| Compound | Space group | Method | Single-crystal elastic constant C11 [GPa] | Single-crystal elastic constant C12 [GPa] | Single-crystal elastic constant C13 [GPa] | Single-crystal elastic constant C33 [GPa] | Single-crystal elastic constant C44 [GPa] |
|---|---|---|---|---|---|---|---|
| ScVO3 (scandium vanadium oxide) | R-3, no. 148 | CHGNet 0.3.0 (machine-learned potential) | 190.1 | 140.3 | 113.0 | 187.1 | 4.93 |